Computed values

| compound | space group | case | theory | remark | result |
|---|---|---|---|---|---|
| an O vacancy holding two H in amorphous InGaZnO4 (cooled at 270 K/ps) | - | mean over sites | HISS + transition-state theory with r2SCAN prefactors | a learned potential made the glass; not checked against measurements | log10 of the hop rate (s⁻¹) for the lowest-barrier H jump between metal atoms, charge state 0, 100 °C -0.3; log10 of the hop rate (s⁻¹) for the lowest-barrier H jump between metal atoms, charge state 0, 250 °C 3.5; log10 of the hop rate (s⁻¹) for the lowest-barrier H jump between metal atoms, charge state 0, 400 °C 5.6 |
| GaAs | F-43m | ordered alloy with C on 1 of 8 As sites, neutral Ga8As7C cell of symmetry F-43m, in tension along [111], other stresses relaxed | r²SCAN | - | strain energy at 13.1% tensile strain 120.4 meV/atom; strain energy at 13.8% tensile strain 129.8 meV/atom; strain energy at 14.4% tensile strain 139.1 meV/atom; strain energy at 15% tensile strain 148.5 meV/atom |
| α-quartz SiO2(0001) with 9.7 geminal silanols per nm² | - | etch step (*O)2SiF(OH) + HF(g) + H2O(g) → (*O)SiF2(OH) + *OH + H2O(g) (HF breaking the Si-O back bond, with H2O as the proton's relay), 1.44 nm² cell | HSE06-D3(BJ)//r2SCAN+rVV10 | not checked against measurements; a better way to the gas may need less | desorption energy of the volatile product 0.59 eV |
| amorphous In-Ga-Zn-O (In:Ga:Zn = 4:2:3) | - | O atom (neighbours Ga at 1.81 Å (which has 4 O), Ga at 1.85 Å (4 O), Zn at 2.13 Å (4 O), In at 2.35 Å (6 O); 3.1 Å from the defect) at an O vacancy (charge +2; the missing O was bonded to 1 In, 1 Ga and 2 Zn; nearest metals Zn at 2.3 Å, Zn at 2.3 Å, Ga at 2.9 Å, Ga at 3.2 Å and In at 3.7 Å), broadening = 1 eV, energy calibrated to expt. ZnO peak | LAK with a full core hole on r2SCAN geometries | such values missed their lab check; a learned potential made the glass; includes a lasting rearrangement of the glass | onset energy of the oxygen K-edge NEXAFS spectrum at the 0.25 Mb level 532.82 eV; centre of gravity of the oxygen K-edge X-ray absorption spectrum over 528–548 eV 538.75 eV; oxygen K-edge absorption peak energy (1st of 2 peaks) 534.9 eV; O K-edge photoabsorption peak location (no. 2 of 2) 541.5 eV |
| reaction Co(tmeda)Cl2* + Si* → Co(tmeda)Cl* + SiCl* on Co/Si-terminated CoSi(100) precovered with 14.1 Si per nm² | - | 1.56 nm² cell, tmeda: tetramethylethylenediamine | harmonic transition-state theory on rev-vdW-DF2 | this method missed its lab check on clean surfaces' barriers; the surface itself rearranges; an adsorbed state may be short-lived; may be too fast, as any rise to the separated fragments isn't counted | log10(kf/s⁻¹) at 200 °C, per site at unit coverages 7.1; log10(kf/s⁻¹) at 300 °C, per site at unit coverages 8.3; log10(kf/s⁻¹) at 400 °C, per site at unit coverages 9.1 |
| HfO2(001) (monoclinic, hydroxylated, bridging OH at 7.6 nm⁻²) | - | Hf atom (in Cl3Hf; bonded to 3 Cl, and to 3 O of the surface) of the adsorbed product of the step O-H* + HfCl4 → O-HfCl3* + HCl, surface coverage 0.95 nm⁻² | r2SCAN ΔSCF on r2SCAN+rVV10 geometries | its lab check passed, but had no case like this; its calibration, in a metal, may not carry over; the product may have lower forms; less sure for a transition metal in a compound | Hf 4f7/2 binding energy (referenced to the vacuum level of the adsorbate-free surface, calibrated to one measured line) 21.94 eV |
| freestanding rutile-type TiO2 (P42/mnm) nanosheet with (101) faces and a thickness of 6 cation layers | - | 1 adsorbed NH3 per face in a 2×1 cell (50 Å²) | r2SCAN+rVV10 | not checked against measurements | average Bader charge on the cations of cation plane 1, counting inwards from the surface (mean of the two sides) 2.29 e; average Bader charge on the cations of cation plane 2, counting inwards from the surface (mean of the two sides) 2.35 e; average Bader charge on the cations of cation plane 3, counting inwards from the surface (mean of the two sides) 2.36 e |
| Ru | - | interstitial oxygen (O_i), in the lowest-energy configuration along its migration path | GGA-PBEsol | this method missed its lab check | lowest principal value of the force dipole tensor (positive when it dilates the crystal) 19.0 eV; intermediate eigenvalue of the elastic dipole tensor (positive for lattice expansion) 19.0 eV; highest principal component of the elastic dipole tensor, P_max (positive for expansion of the host) 32.9 eV |
| amorphous In-Ga-Zn-O (In:Ga:Zn = 1:2:1) | - | O vacancy (charge +1; the missing O was bonded to 2 Ga and 1 Zn; nearest metals Zn at 1.8 Å, Ga at 1.9 Å, Ga at 2.3 Å, Ga at 2.9 Å and Ga at 3.6 Å) | HSE | not checked against measurements; a learned potential made the glass | energy relative to the average of the states with one more and one fewer electron (positive means this form is never stable) 0.42 eV |
| amorphous Si3N4 film surface with NH2 and NH site densities of 4.3 and 4.3 nm⁻², respectively | - | RuO4 adsorbed on a full inhibitor layer of benzotriazole (bound by benzotriazole + NH2* → C6H4N3* + NH3; 3.4 per nm²), 1.16 nm² supercell, gas pressure 10 Pa | transition-state theory on optB88-vdW//r2SCAN+rVV10 | not checked against measurements; one patch of a glass that a learned potential made; the slab has a lower form; with estimated vibrations | common logarithm of the fraction of sites occupied by the intact molecule at equilibrium at 250 °C, disregarding reactions -4.7 |
| CH3CHCHC(CH3)O* → CH3CCHC(CH3)O* + H* on Al/Sc-terminated Al3Sc(111) | - | - | RPBE//rev-vdW-DF2 | not checked against measurements | energy of reaction with all species adsorbed separately -0.06 eV |
| indium gallium oxide (amorphous, 1 In per 1 Ga) | - | O atom (bonded to 2 In and 1 Ga; 3.08 Å from the defect) at an O vacancy holding one H (charge +1; as H on metal; the missing O was bonded to 2 In and 1 Ga; nearest metals In at 1.8 Å, In at 2.0 Å, Ga at 2.8 Å, In at 3.6 Å and Ga at 3.7 Å) | r²SCAN | not checked against measurements; a learned potential made the glass; includes a lasting rearrangement of the glass; without the cell's charged background, about 0.2 eV higher per unit of positive charge; with the core hole its sign may differ | O 1s BE shift (initial state only) vs. mean O BE of the defect-free film -0.54 eV; defect-induced initial-state shift in the O 1s binding energy of the same atom 0.09 eV |